Computed values

Ag3VTe4 [P-43m], +2% biaxial strain in the (110) plane
functional: DFT (PBEsol)
remark: without LO-TO splitting
maximum zone-center phonon frequency (no LO-TO splitting): 260 cm⁻¹

β-BeO
functional: DFT (PBEsol)
remark: without LO-TO splitting
maximum zone-center phonon frequency (no LO-TO splitting): 967 cm⁻¹
observed: BeO (bromellite, P63mc): highest zone-centre phonon 1097 cm⁻¹ (Raman)

Sb2Se2Te [R-3m, no. 166], under +1.5% shear between [11-20] and [0001]
functional: r²SCAN+D3(BJ)
remark: without LO-TO splitting
maximum zone-center phonon frequency (no LO-TO splitting): 197 cm⁻¹

In3Al2P2Sb3 [R3m, no. 160], -1.5% strain applied along the [1-100] axis
functional: DFT (PBEsol)
remark: without LO-TO splitting
maximum zone-center phonon frequency (no LO-TO splitting): 400 cm⁻¹

W2Al [I4/mmm, no. 139], same cell size and shape as V2Al
functional: MACE-MPA-0 (machine-learned potential)
remark: without LO-TO splitting
maximum zone-center phonon frequency (no LO-TO splitting): 381 cm⁻¹

Pb6S5 [C2/m, no. 12], (001) in-plane biaxial strain of +2%
functional: DFT (r2SCAN)
remark: without LO-TO splitting
maximum zone-center phonon frequency (no LO-TO splitting): 223 cm⁻¹

Y6In3PN2 [C2/m], on the lattice of Sc6In3PN2
functional: DFT (PBEsol)
remark: without LO-TO splitting
maximum zone-center phonon frequency (no LO-TO splitting): 502 cm⁻¹

FeRu3Ga12 [Amm2, no. 38], biaxially strained by +3.6% in the (001) plane, cell otherwise fixed
functional: hybrid DFT (HSE06)
remark: without LO-TO splitting
maximum zone-center phonon frequency (no LO-TO splitting): 314 cm⁻¹

Sc2CS [R3m, no. 160], (0001) in-plane biaxial strain of -1%
functional: DFT (r2SCAN)
remark: without LO-TO splitting
maximum zone-center phonon frequency (no LO-TO splitting): 560 cm⁻¹

Sn3Ge2SiN8 [R3m], at 6 GPa
functional: DFT (r2SCAN)
remark: without LO-TO splitting
maximum zone-center phonon frequency (no LO-TO splitting): 836 cm⁻¹

ordered Si0.25Ge0.75 [I-42d, no. 122]
functional: GFN1-xTB (tight binding)
remark: without LO-TO splitting
maximum zone-center phonon frequency (no LO-TO splitting): 317 cm⁻¹

TiSeTe [P63mc, no. 186], same cell size and shape as ZrSeTe
functional: rVV10
remark: without LO-TO splitting
maximum zone-center phonon frequency (no LO-TO splitting): 244 cm⁻¹

Hg4SSeTe2 [Amm2]
functional: DFT (r2SCAN)
remark: without LO-TO splitting
maximum zone-center phonon frequency (no LO-TO splitting): 220 cm⁻¹

Sc3GaAlN5 [R3m], +3% uniaxial strain along [0001], other dimensions held
functional: DFT (r2SCAN)
remark: without LO-TO splitting
maximum zone-center phonon frequency (no LO-TO splitting): 742 cm⁻¹

CdPbS2 [R3m, no. 160], same cell size and shape as CdHgS2
functional: MACE-MPA-0 (machine-learned potential)
remark: without LO-TO splitting
maximum zone-center phonon frequency (no LO-TO splitting): 317 cm⁻¹

ordered Mg0.25Cd0.75S [P-43m, no. 215]
functional: rev-vdW-DF2
remark: without LO-TO splitting
maximum zone-center phonon frequency (no LO-TO splitting): 331 cm⁻¹

Cu2MgGeS2Te2 [Fmm2, no. 42]
functional: DFT (r2SCAN)
remark: without LO-TO splitting
maximum zone-center phonon frequency (no LO-TO splitting): 316 cm⁻¹

In3Ga2AlSb6 [C222, no. 21]
functional: DFT (r2SCAN)
remark: without LO-TO splitting
maximum zone-center phonon frequency (no LO-TO splitting): 300 cm⁻¹

NbPt [Pmma]
functional: DFT (r2SCAN)
remark: without LO-TO splitting
maximum zone-center phonon frequency (no LO-TO splitting): 208 cm⁻¹

ZnN2F2 [C2/m, no. 12], at a pressure of 0.5 GPa
functional: PBEsol+D3
remark: without LO-TO splitting
maximum zone-center phonon frequency (no LO-TO splitting): 2300 cm⁻¹

SrIrCuZn [R3m], -1.5% uniaxial strain along [1-100]
functional: DFT (PBEsol)
remark: without LO-TO splitting
maximum zone-center phonon frequency (no LO-TO splitting): 257 cm⁻¹

cubic perovskite BaNbO3 [Pm-3m], at 5 GPa
functional: DFT (r2SCAN)
remark: without LO-TO splitting
maximum zone-center phonon frequency (no LO-TO splitting): 560 cm⁻¹

CoAg5 [Cmmm, no. 65]
functional: PET-OMat-S (machine-learned potential)
remark: not the ground state; without LO-TO splitting
maximum zone-center phonon frequency (no LO-TO splitting): 174 cm⁻¹

Pt5S3Se5Te2 [P3m1, no. 156]
functional: r²SCAN+D3(BJ)
remark: without LO-TO splitting
maximum zone-center phonon frequency (no LO-TO splitting): 312 cm⁻¹